DFT (r2SCAN) gives S grain-boundary diffusion in fcc Ir along the Σ5 (210)[001] symmetric tilt boundary (remark: this method missed its lab check) an energy of the substitutional S above the most stable state of S there of 0.00 eV, an energy of the pair of substitutional S and a vacancy on Ir sites above the most stable state of S there of 0.59 eV and an energy of the S interstitial or interstitialcy above the most stable state of S there of 0.47 eV.